{"compound": "wurtzite GaN", "system": "start: r²SCAN, carriers: holes", "method": "G0W0 from r2SCAN", "G₀W₀ quasiparticle hole mass in the direction of smallest mass [m₀]": 1.40, "maximum directional hole effective mass (G₀W₀) [m₀]": 1.53, "assured hole DOS mass m_dh from single-shot GW [m₀]": 2.21, "hole Fermi-surface complexity factor from one-shot GW": 1.8, "assured p-type complexity factor calculated with G0W0": 1.8}
{"compound": "Sr₇PbTa₁₆O₄₈ (strontium lead tantalum oxide)", "space_group": "Cm", "system": "start: r²SCAN, carriers: holes", "method": "G0W0 from r2SCAN", "G₀W₀ quasiparticle hole mass in the direction of smallest mass [m₀]": 12.89, "assured hole DOS mass m_dh from single-shot GW [m₀]": 9.33, "hole Fermi-surface complexity factor from one-shot GW": 0.3, "assured p-type complexity factor calculated with G0W0": 0.3}
{"compound": "Rb₂MgZnF₆ (rubidium magnesium zinc fluoride)", "space_group": "P4/mmm", "system": "start: r²SCAN, carriers: holes", "method": "G0W0 from r2SCAN", "G₀W₀ quasiparticle hole mass in the direction of smallest mass [m₀]": 0.82, "maximum directional hole effective mass (G₀W₀) [m₀]": 5.79, "assured hole DOS mass m_dh from single-shot GW [m₀]": 2.93, "hole Fermi-surface complexity factor from one-shot GW": 1.9, "assured p-type complexity factor calculated with G0W0": 1.9}